Simulation summary

At the HSE06 hybrid DFT level, strontium lutetium oxide (SrLu$_{2}$O$_{4}$) (Fd-3m) shows a calculated E$_{gap}$ of 4.90 eV.
According to r2SCAN+U, Na2CuFeO4 (I-4) has a calculated E$_{gap}$ of 0.94 eV.
According to HSE06 hybrid DFT, lithium bismuthide (Li$_{3}$Bi) (P6/mmm) has a calculated E$_{gap}$ of 1.04 eV. In experiments on Li3Bi (Fm-3m), the band gap is 0.7 eV (thermal gap).
According to r2SCAN meta-GGA, molybdenum dihydride (MoH$_{2}$) (P6$_{3}$mc) has a calculated E$_{gap}$ of 0.00 eV.
According to HSE06 hybrid DFT, KBa$_{2}$IO$_{6}$ (Fm-3m) has a calculated E$_{gap}$ of 4.97 eV.
At the HSE06 hybrid DFT level, RbCd$_{3}$InO$_{5}$ (P2/m) shows a calculated E$_{gap}$ of 1.44 eV.
At the HSE06 hybrid DFT level, CdAl$_{2}$HfS$_{6}$ (P-3m1) shows a calculated E$_{gap}$ of 0.71 eV.
At the r2SCAN+U level, SrCrVO$_{5}$ (C2/c) shows a calculated E$_{gap}$ of 0.92 eV.